With MACE-MPA-0 (machine-learned potential), we obtain for Ta2NbCo9 (P4/mmm) a polycrystalline shear modulus in the Voigt-Reuss-Hill approximation of 114.7 GPa, a modulus of elasticity (Hill average) of 296.6 GPa, a c11 of 339.4 GPa, a c12 of 186.3 GPa, a c13 of 187.4 GPa and a c33 of 346.7 GPa.